We ran r2SCAN+rVV10 on a single Ta atom adsorbed on Al(111) at a biaxial strain of −1.5% and found that its distance to the nearest Al atom (at its lowest site) is 2.36 Å, its height above the clean surface's outermost atom (at its lowest site) is 1.56 Å and its magnitude of its Hirshfeld spin moment (at its lowest site) is 0.00 μB.
When the reaction Al(CH3)2* → AlCH3* + CH3* (decomposition of an adsorbed fragment; the group's CH3 moves to a surface Ge atom that is three or more bonds from its site, and its Al atom bonds to a surface Ge atom that is bonded to its site) at neighbouring atoms of two dimers in one row (Ge-Al(CH3)2 and Ge-CH3) on (001)-(2×1) surface of Ge, clean away from the reaction site (2.56 nm² cell) is calculated with transition-state theory on r2SCAN+rVV10 (remark: this method missed its lab check on barriers; a higher saddle may lie on the way; may be too high, as neighbouring dimers tilt alike at a saddle; the surface rearranged as it relaxed), the log10 of the rate constant of crossing the barrier in s⁻¹ (from an intermediate, 300 °C) is 6.9, the log10 of the rate constant of crossing the barrier in s⁻¹ (from an intermediate, 400 °C) is 7.8 and the log10 of the rate constant of crossing the barrier in s⁻¹ (from an intermediate, 500 °C) is 8.5.